| Crystal | Case | Functional | Remark | Change in transition-state energy from the clean surface, with both energies relative to the gas [eV] |
|---|---|---|---|---|
| the reaction Ru(cymene)(tmm)* → Ru(cymene)* + tmm* on Ru(0001) precovered with 7.5 O per nm² | 1.59 nm² cell, cymene: p-cymene, tmm: trimethylenemethane | optB88-vdW//rev-vdW-DF2 | the same calculation in rev-vdW-DF2 missed its lab check on clean surfaces' barriers; the clean surface's value is doubtful; only an estimate, as no saddle converged; it binds differently on the clean surface | -1.13 |
| the reaction SiCl4* → SiCl3* + Cl* on Ni/Si-terminated NiSi(111) precovered with 0.6 iPr-dad per nm² | 1.54 nm² cell, iPr-dad: 1,4-diisopropyl-1,4-diazabutadiene | r2SCAN+rVV10//rev-vdW-DF2 | the same calculation in rev-vdW-DF2 missed its lab check on clean surfaces' barriers; the saddle is mainly another motion than the bond's breaking; the clean surface's cell may differ in width | -0.23 |
| reaction of adsorbed BH₃ with adsorbed Cl to give adsorbed BH₂ and adsorbed HCl on Mo(321) pre-covered with 7.2 Cl atoms per nm² | 1.11 nm² cell | RPBE//rev-vdW-DF2 | the layer rearranges into a higher form than its reference, and a lower one may exist; it binds differently on the clean surface | 1.05 |
| reaction Rh(EtCp)(chd)* → Rh(cyclo[C(CHCH3)CHCHCHCH])(chd)* + H* on Rh(211) precovered with 7.9 O per nm² | 1.78 nm² cell, chd: 1,3-cyclohexadiene | optB88-vdW//rev-vdW-DF2 | the same calculation in rev-vdW-DF2 missed its lab check on clean surfaces' barriers; the layer rearranges into a higher form than its reference, and a lower one may exist; it binds differently on the clean surface | 2.14 |